Calculated properties

r2SCAN meta-GGA predicts that Mg₅InSn₃ (space group P6₃/mcm) has an interband ε2 (0.5 eV) of 127, an interband ε2 (0.75 eV) of 110, an interband ε2 (1 eV) of 76, an interband ε2 (1.25 eV) of 60, an interband ε2 (1.5 eV) of 43 and an interband ε2 (2 eV) of 27.
r2SCAN meta-GGA predicts that Y₂Pd₃Pt₃ (space group Pmmm) has a states at the Fermi level of 0.56 per eV per atom.